DFT results

Zr3Fe8Zn intermetallic (R3m), no spin
functional: OFR2
remark: doubtful: it includes the strain energy of another functional's geometry
energy difference E − E(FM start): 269.4 meV per Fe atom

Sc2FeZn4Ge2 (I4/mmm), no spin
functional: BLYP
remark: doubtful: it includes the strain energy of another functional's geometry
energy difference E − E(FM start): 448.0 meV per Fe atom